{"formula": "NbTiSr2O6", "sg": "P4/mmm, no. 123", "case": "+2.4% biaxial strain in the (100) plane", "xc": "PBEsol", "volume [Å³/atom]": 13}
{"formula": "Pt2GeSi", "sg": "P21", "xc": "PBE", "formation energy [eV/atom]": -0.4}
{"formula": "RuMoN2", "sg": "P3m1", "xc": "PBE", "density of states within about 0.2 eV of the Fermi level [states/eV per atom]": 0.746, "mean Fermi velocity [10⁵ m/s]": 2.085}
{"formula": "Nb3Ta2N5", "sg": "C2/m, no. 12", "xc": "r²SCAN", "volume [Å³/atom]": 11}
{"formula": "NiCo3Fe4", "sg": "P4/mmm, no. 123", "xc": "PW91", "computed band gap [eV]": 0.0}
{"formula": "Al2NAs", "sg": "P3m1", "case": "on the lattice of Ga2NAs", "xc": "PBEsol", "density of states within about 0.2 eV of the Fermi level [states/eV per atom]": 0.115}
{"formula": "SnCuLi", "sg": "P6_3/mmc, no. 194", "xc": "PBEsol", "computed band gap [eV]": 0.0}
{"formula": "TaMo2VC4", "sg": "R3m, no. 160", "xc": "PET-OMAD-S (machine-learned potential)", "lowest optical phonon at the zone centre (negative if imaginary) [cm⁻¹]": 98.98}
{"formula": "Ge2SiN4", "sg": "Cc", "case": "-1.5% biaxial strain in the (010) plane", "xc": "PBEsol", "longest distance from Si to its first shell of neighbours [Å]": 1.766, "strain normal to the (010) plane [%]": 0.960}
{"formula": "PdAgCo2", "sg": "P-6m2, no. 187", "case": "-0.8% uniaxial strain along [1-100]", "xc": "PBE", "lattice constant a [Å]": 2.686, "lattice constant c [Å]": 26.57, "density [g/cm³]": 9.905, "mean distance to the nearest neighbour [Å]": 2.654, "shortest distance from Pd to its first shell of neighbours [Å]": 2.626, "longest distance from Pd to its first shell of neighbours [Å]": 2.710}
{"formula": "Ba2EuGa2Al3", "sg": "P63/mmc", "xc": "PBE+U", "formation energy [eV/atom]": -0.3}
{"formula": "L11 PtCu", "xc": "EAM (force field)", "volume [Å³/atom]": 13}
{"formula": "SnHf3O8", "sg": "P3m1", "case": "-3% biaxial strain in the (10-10) plane", "xc": "PBEsol", "remark": "doubtful", "hole mass (harmonic mean over directions) [m_e]": 1.832, "energy relative to the unstrained cell [meV/atom]": 11.58}
{"formula": "NbWTe4", "sg": "P-6m2", "case": "+2% biaxial strain in the (0001) plane, other dimensions held", "xc": "rev-vdW-DF2", "mean distance to the nearest neighbour [Å]": 2.785, "shortest distance from W to its first shell of neighbours [Å]": 2.763, "longest distance from W to its first shell of neighbours [Å]": 2.763}
{"formula": "TiZrO4", "sg": "Pmmm, no. 47", "case": "+2% uniaxial strain along [001]", "xc": "r²SCAN", "hole mass (harmonic mean over directions) [m_e]": 2.494, "energy relative to the unstrained cell [meV/atom]": 5.192, "uniaxial stress, positive in tension [GPa]": 7.322}
{"formula": "InBNSb", "sg": "Cm, no. 8", "case": "at 0.5 GPa", "xc": "PBE+D3(BJ)", "density of states within about 0.2 eV of the Fermi level [states/eV per atom]": 0.334, "mean Fermi velocity [10⁵ m/s]": 6.722}
{"formula": "MoWSe2Te2", "sg": "P3m1, no. 156", "case": "at 4.5 GPa", "xc": "GLLB-SC", "computed band gap [eV]": 0.7}
{"formula": "BiSbS4", "sg": "P-6m2, no. 187", "xc": "PBEsol", "density [g/cm³]": 5.664, "mean distance to the nearest neighbour [Å]": 2.748, "lattice constant a [Å]": 3.743, "lattice constant c [Å]": 11.09, "mean distance from the S site to its 6 nearest neighbours [Å]": 2.899}
{"formula": "TiBi2HgO6", "sg": "P4mm, no. 99", "case": "at 6 GPa", "xc": "LDA", "volume [Å³/atom]": 14}
{"formula": "CdMg2O3", "sg": "C2/m, no. 12", "case": "+1.5% biaxial strain in the (100) plane, other dimensions held", "xc": "PBEsol", "electron effective mass [m_e]": 0.25}
{"formula": "InBiBr6", "case": "2D slab, +2.4% biaxial strain in its plane", "xc": "PET-MAD-S 1.6+D3(BJ) (machine-learned potential)", "remark": "without LO-TO splitting", "highest zone-center phonon [cm-1]": 195}
{"formula": "MoHfS4", "sg": "Pm, no. 6", "case": "+1% biaxial strain in the (001) plane", "xc": "PBE+D3(BJ)", "lattice constant a [Å]": 5.891, "lattice constant b [Å]": 3.334, "lattice constant c [Å]": 6.132, "density [g/cm³]": 5.847, "mean distance to the nearest neighbour [Å]": 2.451, "shortest distance from Hf to its first shell of neighbours [Å]": 2.514}
{"formula": "InY2N3", "sg": "P-3m1, no. 164", "xc": "PET-MAD-S 1.6 (machine-learned potential)", "remark": "without LO-TO splitting", "highest zone-center phonon [cm-1]": 577}
{"formula": "Co5RuZrGe6", "sg": "Cmm2, no. 35", "case": "-3% biaxial strain in the (010) plane", "xc": "PBEsol", "density of states within about 0.4 eV of the Fermi level [states/eV per atom]": 0.695, "energy relative to the unstrained cell [meV/atom]": 33.82, "mean in-plane stress, positive in tension [GPa]": -14.46}